| Compound | Symmetry | System | Theory | Remark | Result |
|---|---|---|---|---|---|
| wurtzite AlN | P63mc | Se on N's site, charge -1, no free-carrier scattering, 1e20 defects/cm³, averaged over directions | PBEsol (partly with r2SCAN force constants) + T-matrix and Boltzmann transport | the same calculation in r2SCAN missed its lab check on dopants that give free carriers; the defect's scattering is probably a little low | phonon thermal conductivity at 300 K with defect-induced force-constant changes but no mass difference 151 W/m-K |
| ferroelectric Pca2_1 Hf₀.₅Zr₀.₅O₂(001) film sandwiched between W-terminated WN(0001) electrodes under short-circuit conditions | - | single-domain ordered-alloy film of 8 cation layers, abrupt interfaces, NiAs-type WN coherently strained to the film, cubic fluorite as the polarization reference | spin-polarized r2SCAN+rVV10 on geometries relaxed without spin | the same calculation in HSE06 missed its lab check; the electrode is strained by up to 7.2% | electron injection barrier at the electrode from which the polarization points away 2.12 eV; Φ_n (P pointing toward the interface) 2.05 eV; hole Schottky barrier height with polarization pointing away from the interface 2.50 eV; p-type SBH (polarization into the interface) 2.57 eV |
| tantalum hemicarbide | P3̄m1 | vacancy-assisted Ru migration, on the Ta sublattice, in a pair with one Ta vacancy | r2SCAN | a structure wasn't relaxed in its final electronic state | QTAIM (Bader) net atomic charge of Ru at the saddle point -0.79 e; magnetic moment of Ru at the transition state 0.71 Bohr magnetons; relaxation volume at the saddle point -3.2 Å³; nearest ruthenium-tantalum distance at the transition state 2.44 angstrom; nearest ruthenium-carbon distance at the transition state 3.00 angstrom |
| amorphous mixed oxide of indium, gallium and zinc in the atomic proportions 1:2:1 | - | Ga atom (bonded to 4 O at 1.82 to 1.86 Å), pristine structure from quench run 2 | HSE06 on r2SCAN geometries | such values missed their lab check; a learned potential made the glass | ⁷¹Ga quadrupole coupling C_Q (eQV_zz/h) -15.7 MHz |